Simulation summary

- V2MoO6 (P42/mnm), (001) surface, 16.5 Å film: PBEsol+U vacuum work function 4.2 eV
- ScBiSb2Se6, neutral antimony monovacancy (6-fold site) in a sheet, pure-element reservoirs, 20-atom supercell: HSE06 (remark: doubtful: it includes the strain energy of another functional's geometry) defect formation energy 2.8 eV
- orthorhombic Nb5VMoMn (Amm2, orthorhombic): r2SCAN mean V–neighbor distance (14 nearest neighbors) 2.948 Å
- rhombohedral Li7TaO6 (R3, rhombohedral), silicon at the lithium position (site 3 of 3), with 3.57% silicon: r2SCAN (remark: doubtful: two programs disagree under PBEsol) largest on-site spin moment 0.360 μB